Crystal & System & Functional & Remark & Voronoi spin population of the atom [electrons] \\
\hline
silicon & zinc-zinc pair (ZnSi–ZnSi), charge 0, spin 1, about D3d symmetry, nucleus: Si with 4 Si at 2.34 to 2.36 Å, 2.34 Å from the atom with the most spin, mean of 12 alike & r2SCAN on HSE06 geometries & the ground state is unsure; probably depends on the cell's size & 0.016 \\